DFT results

1. intermetallic Ba6RhPt2(100) surface [Pnnm, No. 58]: r2SCAN meta-GGA work function Φ 2.21 eV
2. intermetallic Hf5Hg3(321) surface [I4/mcm, No. 140]: r2SCAN meta-GGA work function Φ 4.10 eV
3. intermetallic Mg7Ag12Ga(11-20) surface [R3m, No. 160]: r2SCAN meta-GGA work function Φ 4.20 eV
4. lanthanum nitride LaN2 [C2/c, No. 15], (10-1) surface plane: r2SCAN meta-GGA work function Φ 1.98 eV
5. C54 titanium digermanide(111) surface: r²SCAN+rVV10 work function Φ 4.47 eV
6. Mn6Fe7 [P-1], (100) surface: r2SCAN meta-GGA work function Φ 4.03 eV
7. FeCoSi2 [P21], (10-1) surface: r2SCAN meta-GGA work function Φ 4.99 eV
8. Zr3Si [P42/n], (111) surface: DFT (PBEsol) work function Φ 3.62 eV
9. intermetallic DyPt4In4(10-10) surface [P63/mmc, No. 194]: r2SCAN meta-GGA work function Φ 3.94 eV
10. intermetallic W3Ga2(211) surface [P4/mbm, No. 127]: r2SCAN meta-GGA work function Φ 4.58 eV
11. Zr2GeN(10-11) surface [P63/mmc, No. 194]: r2SCAN meta-GGA work function Φ 3.61 eV
12. calcium lanthanum germanide CaLaGe3 [Cmcm, No. 63], (131) surface plane: r2SCAN meta-GGA work function Φ 3.61 eV
13. BaPt3Cu2 [P6/mmm], (11-21) surface: r2SCAN meta-GGA work function Φ 3.97 eV
14. WGeAs(110) surface [C2/m, No. 12]: r2SCAN meta-GGA work function Φ 4.97 eV
15. intermetallic Hf2Cu2Ga3(001) surface [I4/mmm, No. 139]: r2SCAN meta-GGA work function Φ 3.90 eV
16. MnCuAl2 [I4/mmm], (100) surface: r2SCAN meta-GGA work function Φ 4.57 eV
17. yttrium magnesium germanide Y2MgGe2 [P4/mbm, No. 127], (211) surface plane: r2SCAN meta-GGA work function Φ 3.56 eV
18. intermetallic Co3GaSn2(10-10) surface [P6/mmm, No. 191]: r2SCAN meta-GGA work function Φ 4.50 eV
19. intermetallic Pd8Au3(010) surface [C2/m, No. 12]: r2SCAN meta-GGA work function Φ 5.21 eV
20. CuAsTe(100) surface [Pnma, No. 62]: r²SCAN+rVV10 work function Φ 4.46 eV
21. zirconium molybdenum nitride ZrMoN2 [P63/mmc, No. 194], (10-15) surface plane: r2SCAN meta-GGA work function Φ 3.72 eV
22. intermetallic TiVAl2(102) surface [P4/mmm, No. 123]: r2SCAN meta-GGA work function Φ 4.41 eV
23. strontium bismuth oxide Sr7Bi3O2 [I4/mmm, No. 139], (110) surface plane: r2SCAN meta-GGA work function Φ 2.43 eV
24. Th2Ge [I4/mcm], (310) surface: r²SCAN+rVV10 work function Φ 3.43 eV
25. AgAsSe(100) surface [Pnma, No. 62]: r2SCAN meta-GGA work function Φ 4.69 eV
26. TaPd5 [C2/m], (11-2) surface: r2SCAN meta-GGA work function Φ 4.81 eV
27. D019 Fe3Sn(21-30) surface [P63/mmc, No. 194]: r2SCAN meta-GGA work function Φ 4.27 eV
28. intermetallic LaPt3Ga2(30-31) surface [P6/mmm, No. 191]: r2SCAN meta-GGA work function Φ 4.00 eV
29. ytterbium tetraboride (YbB4) [P4/mbm, No. 127], (201) surface plane: r²SCAN+rVV10 work function Φ 3.48 eV
30. scandium bismuth telluride Sc2BiTe [Pbcm, No. 57], (011) surface plane: r²SCAN+rVV10 work function Φ 3.60 eV
31. strontium thorium nitride SrTh3N4 [P63/mmc, No. 194], (0001) surface plane: r2SCAN meta-GGA work function Φ 3.04 eV
32. strontium lanthanum gold silicide SrLaAuSi3 [Fmmm, No. 69], (111) surface plane: r2SCAN meta-GGA work function Φ 3.28 eV